Calculated properties

formula	case	method	remark	binding energy (positive if bound) relative to 2 separate atoms of interstitial H 5.3 Å into the amorphous In3GaZn2O8 (Fermi level at the VBM of amorphous In3GaZn2O8) [eV]	binding energy (positive if bound) relative to 2 separate atoms of interstitial H 5.3 Å into the amorphous In3GaZn2O8 (Fermi level at the CBM of amorphous In3GaZn2O8) [eV]
V_In + 2 H near the a-Al<sub>2</sub>O<sub>3</sub>/a-In<sub>3</sub>GaZn<sub>2</sub>O<sub>8</sub> interface	2.3 angstroms inside the In<sub>3</sub>GaZn<sub>2</sub>O<sub>8</sub> (amorphous) from interface 1	DFT-HSE06	one site in one model; includes a wider rearrangement of the stack; not checked against measurements	-2.32	1.30